At the PBE0-D3(BJ)//ωB97X-D3(BJ) level, the gas-phase dissociative ionization e⁻ + MeCH=NH → CH3CNH + H⁺ + 2 e⁻ (parent molecule: ethanimine) shows a thermochemical reaction threshold ΔE(0 K) of 17.53 eV. According to r²SCAN+rVV10, the etch step (*N)2SiF2 + HF(g) + NH3(g) → (*N)SiF3 + *NH + NH3(g) (HF breaking the Si-N back bond, with NH3 as the proton's relay; once the site has reacted with 1 HF; the site also has a dative bond to *NH2) on β-Si3N4(0001) with 6.0 OH and 6.0 NH per nm² (1.50 nm² cell) (remark: the surface is metastable, as it has a lower form) has a post-reaction outward dipole of the simulation cell minus that of the pre-reaction surface (any gas-phase product excluded) of 0.16 e Å.